Simulation summary

ωB97X-D3(BJ) gives gaseous LiF (name: lithium fluoride) a R_Li–F of 1.569 Å.
PBE0-D3(BJ) predicts that gaseous [LiF]2 has a r(Li-F) between the central atom and the ligand of 1.725 Å, a q_IAO of the central Li of 0.91 e, a Q_Bader of the central Li of 0.92 e and a M–M distance, where M is the central atom of 2.214 Å.